Task: estimate the r²SCAN result for Ru-doped Rh Σ5 (210)[001] symmetric tilt grain boundary (fcc) (replacing the most tightly squeezed rhodium atom, one solute atom for every 0.81 nm²) (remark: this method missed its lab check).
Answer: segregation energy relative to a substitutional site in bulk Rh (negative = favorable segregation) -0.02 eV